Calculations on the (111) surface plane of cubic Na$_{6}$Sn$_{2}$(BO$_{3}$)$_{4}$(SO$_{4}$) [Fd$\bar{3}$] with r²SCAN (remark: may be polar) yield a γ$_{surf}$ of 1.16 J/m2.
Calculations on the (110) surface plane of cubic Ca$_{3}$AgO [Pm$\bar{3}$m] with r²SCAN yield a γ$_{surf}$ of 0.71 J/m2.
Calculations on the (100) surface of Cs24Sn7As2Te23 [P1] with r²SCAN yield a γ$_{surf}$ of 0.20 J/m2.
With r²SCAN, we obtain for the (100) surface plane of cubic BaLaPt$_{4}$ [F$\bar{4}$3m] a γ$_{surf}$ of 0.90 J/m2.
With r²SCAN, we obtain for the (100) surface plane of orthorhombic Zr$_{5}$Ge$_{3}$Te [Cmcm] a γ$_{surf}$ of 1.42 J/m2.
Calculations on the (210) surface plane of tetragonal InBH$_{4}$ [P4$_{2}$/nmc] with r²SCAN yield a γ$_{surf}$ of 0.02 J/m2.
Calculations on the (10$\bar{1}$4) surface plane of layered hexagonal MgMoN$_{2}$ with r²SCAN+rVV10 yield a γ$_{surf}$ of 3.15 J/m2.
With r²SCAN, we obtain for the (0001) surface plane of hexagonal FeWN$_{2}$ [P6$_{3}$/mmc] (remark: perhaps lowered by a distortion) a γ$_{surf}$ of 2.37 J/m2.
Calculations on the (111) surface plane of tetragonal ZrPt$_{5}$Si [P4/mmm] with r²SCAN yield a γ$_{surf}$ of 1.99 J/m2.
Calculations on the (101) surface plane of tetragonal NbPt$_{5}$Si$_{2}$ [P4/mcc] with r²SCAN+rVV10 yield a γ$_{surf}$ of 1.69 J/m2.
With r²SCAN+rVV10, we obtain for the (101) surface plane of monoclinic GdBi$_{7}$MnGe$_{7}$Te$_{20}$ [Cm] a γ$_{surf}$ of 0.38 J/m2.
With r²SCAN, we obtain for the (10$\bar{1}$1) surface plane of hexagonal Zr$_{2}$CdO [P6$_{3}$/mmc] a γ$_{surf}$ of 1.22 J/m2.
With r²SCAN, we obtain for the (001) surface plane of triclinic NdYB$_{2}$N$_{4}$ [P1] (another cut) a γ$_{surf}$ of 1.50 J/m2.
Calculations on the (101) surface plane of tetragonal SnGe$_{25}$Si$_{14}$ [P$\bar{4}$] with r²SCAN yield a γ$_{surf}$ of 1.28 J/m2.
With r²SCAN, we obtain for the (051) surface plane of orthorhombic HfTa$_{2}$Co$_{2}$CuInSn$_{2}$ [Imm2] (no spin) (remark: may be polar) a γ$_{surf}$ of 2.14 J/m2.
With r²SCAN, we obtain for the (10-10) surface of Ta36TlSi17C18 [P-6m2] a γ$_{surf}$ of 1.95 J/m2.